Simulation summary

compound, case, method, remark, "EB(Cu 2p3/2) (EF = 0, calibrated to one experimental line) [eV]", Cu 2p3/2 chemical shift referenced to the substrate's own Cu 2p3/2 line [eV], "Cu 2p3/2 core-level shift excluding final-state screening, relative to the same line of the substrate [eV]", final-state component of the Cu 2p3/2 CLS (referenced to the substrate line) [eV]
clean Cu(100), "surface Cu atom (bonded to H and 8 Cu, and to Cl of the adsorbate; 0.1 Å above the adsorbate-free surface's top heavy atom) beside reacted HCl (split into Cl (on Cu) and H (on Cu)), adsorbed at an areal density of 0.99/nm²", r2SCAN ΔSCF on r2SCAN+rVV10 geometries, other products may be lower, 932.68, -0.12, -0.39, 0.27